ZnMg3O4 (space group #129), -1.5% biaxial strain in the (001) plane
functional: PET-OMAD-S (machine-learned potential)
strain energy E_s: 4.357 meV atom⁻¹
mean in-plane stress (negative in compression): -5.105 GPa

Au3Na2KSbP (space group #160), -1.6% biaxial strain in the (0001) plane
functional: DFT-r2SCAN
strain energy E_s: 2.254 meV atom⁻¹
mean in-plane stress (negative in compression): -0.940 GPa

Sn2S3Se (space group #46), -3% biaxial strain in the (001) plane, other dimensions held
functional: PET-MAD-S 1.6 (machine-learned potential)
strain energy E_s: 16.01 meV atom⁻¹
mean in-plane stress (negative in compression): -3.735 GPa

AlInP2 (space group #160), +1% biaxial strain in the (11-20) plane
functional: DFT-r2SCAN
strain energy E_s: 2.281 meV atom⁻¹
mean in-plane stress (negative in compression): 1.571 GPa

Cd3MgO4 (space group #215), +0.75% uniaxial strain along [110]
functional: DFT-r2SCAN
strain energy E_s: 0.164 meV atom⁻¹
uniaxial tensile stress (negative in compression): 0.464 GPa

c-indium sesquioxide, -1.5% biaxial strain in the (111) plane
functional: DFT-PBEsol
strain energy E_s: 4.558 meV atom⁻¹
mean in-plane stress (negative in compression): -3.742 GPa

AlCa2F8 (space group #12), +4.5% shear strain between [100] and [010]
functional: SevenNet-0 (machine-learned potential)
strain energy E_s: 0.793 meV atom⁻¹
shear stress σ_s: 0.455 GPa

rock-salt silver(I) chloride, +1.6% uniaxial strain along [111]
functional: GFN1-xTB (tight binding)
strain energy E_s: 0.126 meV atom⁻¹
uniaxial tensile stress (negative in compression): 0.124 GPa

InAlPAs (space group Pmm2), -0.75% uniaxial strain along [001]
functional: DFT-PBEsol
strain energy E_s: 0.248 meV atom⁻¹
uniaxial tensile stress (negative in compression): -0.437 GPa

CdAg2SiSe4 (space group #121), +1% uniaxial strain along [001], other dimensions held
functional: SevenNet-l3i5+D3(BJ) (machine-learned potential)
strain energy E_s: 0.496 meV atom⁻¹
uniaxial tensile stress (negative in compression): 0.633 GPa

niobium monoarsenide (NbAs) (space group #109), +5.4% shear strain between [100] and [001]
functional: N12
strain energy E_s: 14.64 meV atom⁻¹
shear stress σ_s: 5.513 GPa

KClF6 (space group #148), +2.25% uniaxial strain along [11-20]
functional: DFT-r2SCAN
strain energy E_s: 0.590 meV atom⁻¹
uniaxial tensile stress (negative in compression): 0.576 GPa